r²SCAN run on CoNiZnGe [F-43m] finished: elastic tensor component C11 = 226 GPa, elastic tensor component C12 = 141 GPa, elastic tensor component C44 = 95.8 GPa
r²SCAN run on La2NiZn3Ga4 [P-4m2] finished: elastic tensor component C11 = 150 GPa, elastic tensor component C12 = 40.3 GPa, elastic tensor component C13 = 65.1 GPa, elastic tensor component C33 = 130 GPa, elastic tensor component C44 = 45.9 GPa, elastic tensor component C66 = 41.9 GPa
r²SCAN run on Sr2InSbO6 [P21/c] finished: elastic tensor component C46 = 1.6 GPa
r²SCAN+U run on BaMn(SeO4)2 [R-3] finished: elastic tensor component C11 = 101 GPa, elastic tensor component C12 = 36.8 GPa, elastic tensor component C13 = 35.8 GPa, elastic tensor component C33 = 59.2 GPa, elastic tensor component C44 = 34.2 GPa, elastic tensor component C14 = 12.9 GPa
r²SCAN run on NbPt5Zn4 [P4/mmm] finished: elastic tensor component C11 = 349 GPa, elastic tensor component C12 = 107 GPa, elastic tensor component C13 = 171 GPa, elastic tensor component C33 = 253 GPa, elastic tensor component C44 = 96.1 GPa, elastic tensor component C66 = 62.8 GPa
r²SCAN+U run on Ni(NO3)2 [R-3] finished: elastic tensor component C11 = 84.1 GPa, elastic tensor component C12 = 31.5 GPa, elastic tensor component C13 = 30.4 GPa, elastic tensor component C33 = 111 GPa, elastic tensor component C44 = 18.5 GPa, elastic tensor component C14 = -6.1 GPa
r²SCAN run on Ca3Cu2Ge4 [C2/m] finished: elastic tensor component C11 = 97.1 GPa, elastic tensor component C12 = 39.0 GPa, elastic tensor component C13 = 44.3 GPa, elastic tensor component C22 = 142 GPa, elastic tensor component C23 = 44.2 GPa, elastic tensor component C33 = 110 GPa
r²SCAN run on Y2MgHfO6 [R3] finished: elastic tensor component C15 = 4.6 GPa
r²SCAN+U+rVV10 run on MnGeBr4 [C2/m] finished: elastic tensor component C44 = 17.3 GPa, elastic tensor component C55 = 7.7 GPa, elastic tensor component C66 = 6.1 GPa, elastic tensor component C15 = -0.1 GPa, elastic tensor component C25 = -0.3 GPa, elastic tensor component C35 = -5.9 GPa
r²SCAN run on long-period superstructure epsilon-Cu3Sn finished: elastic tensor component C11 = 176 GPa, elastic tensor component C12 = 89.2 GPa, elastic tensor component C13 = 98.0 GPa, elastic tensor component C22 = 158 GPa, elastic tensor component C23 = 106 GPa, elastic tensor component C33 = 208 GPa
r²SCAN run on LiY2Ti2O5S2 [Immm] finished: elastic tensor component C11 = 244 GPa, elastic tensor component C12 = 86.6 GPa, elastic tensor component C13 = 86.0 GPa, elastic tensor component C22 = 302 GPa, elastic tensor component C23 = 86.5 GPa, elastic tensor component C33 = 192 GPa
r²SCAN+U run on FeNbO3F [P2_1/m] finished: elastic tensor component C46 = 0.1 GPa
r²SCAN run on Co2Rh3 [C2/m] finished: elastic tensor component C46 = 39.4 GPa
r²SCAN+rVV10 run on In2Te5 [C2/m] finished: elastic tensor component C44 = 15.9 GPa, elastic tensor component C55 = 11.7 GPa, elastic tensor component C66 = 12.3 GPa, elastic tensor component C15 = 1.6 GPa, elastic tensor component C25 = -3.1 GPa, elastic tensor component C35 = 5.5 GPa
r²SCAN run on Sr3Ga3NbSi2O14 [P321] finished: elastic tensor component C11 = 157 GPa, elastic tensor component C12 = 66.8 GPa, elastic tensor component C13 = 74.5 GPa, elastic tensor component C33 = 199 GPa, elastic tensor component C44 = 54.1 GPa, elastic tensor component C14 = -3.4 GPa
r²SCAN run on In3Si23 [Pm-3n] finished: elastic tensor component C11 = 150 GPa, elastic tensor component C12 = 55.6 GPa, elastic tensor component C44 = 55.5 GPa